At the PBE level, Li substituting for Ge (next to 3 Se and 3 Te) in Ge3SSeTe (Cm) (under -1.5% of biaxial strain in the (11-20) plane, 1 in 12) shows a substitutional energy of -1.40 eV.

According to HSEsol, YScInN3 (Imm2) has a calculated direct band gap of 2.644 eV.